DFT results

According to r²SCAN+rVV10 with HSE06 band edges, P3121 Te(10-10) on P42/nmc HfO2(001) has a valence offset (film less substrate) of 3.96 eV and a conduction offset (film less substrate) of -1.93 eV.
According to r²SCAN+rVV10 with HSE06 band edges, P-6m2 InSe (0001) covered by P4/nmm LaOF (101) has a valence offset (film less substrate) of -0.972 eV and a conduction offset (film less substrate) of 4.32 eV.
At the r²SCAN+rVV10 with HSE06 band edges level, I4/mmm Th2N2Te (102) covered by Fm-3m CaS (100) shows a valence offset (film less substrate) of -1.76 eV and a conduction offset (film less substrate) of -0.406 eV.
At the r²SCAN+rVV10 with HSE06 band edges level, Aem2 Bi2TeO5 (100) covered by Fm-3m K2Te (110) shows a valence offset (film less substrate) of 1.29 eV and a conduction offset (film less substrate) of 0.983 eV.
At the r²SCAN+rVV10 with HSE06 band edges level, F-43m ZnTe(110) on P42/mnm GeO2(110) shows a valence offset (film less substrate) of 3.08 eV and a conduction offset (film less substrate) of 1.36 eV.
At the r²SCAN+rVV10 with HSE06 band edges level, Pnma Rb2ZnCl4(001) on Pm-3m SrTiO3(110) shows a valence offset (film less substrate) of -1.99 eV and a conduction offset (film less substrate) of 0.639 eV.
At the r²SCAN+rVV10 with HSE06 band edges level, P4/nmm SnO (001) covered by Pnma SrHfO3 (010) shows a valence offset (film less substrate) of -2.42 eV and a conduction offset (film less substrate) of 3.08 eV.
At the r²SCAN+rVV10 with HSE06 band edges level, F-43m GaP (110) covered by P3121 BeF2 (10-11) shows a valence offset (film less substrate) of -6.36 eV and a conduction offset (film less substrate) of 2.49 eV.
According to r²SCAN+rVV10 with HSE06 band edges, Cmc21 SrBi2Ta2O9 (100) covered by P42/nmc HfO2 (001) has a valence offset (film less substrate) of -0.503 eV and a conduction offset (film less substrate) of 2.07 eV.
At the r²SCAN+rVV10 with HSE06 band edges level, Fd-3m MgAl2O4 (111) covered by Fd-3m Mg2GeO4 (111), fit 2 shows a valence offset (film less substrate) of -0.425 eV and a conduction offset (film less substrate) of -2.45 eV.
At the r²SCAN+rVV10 with HSE06 band edges level, P21/c As2Se3 (010) covered by Fm-3m MgO (100) shows a valence offset (film less substrate) of -0.778 eV and a conduction offset (film less substrate) of 3.95 eV.
At the r²SCAN+rVV10 with HSE06 band edges level, I-4 InPS4(100) on Pn-3m SiC2N4(111) shows a valence offset (film less substrate) of 0.427 eV and a conduction offset (film less substrate) of -1.67 eV.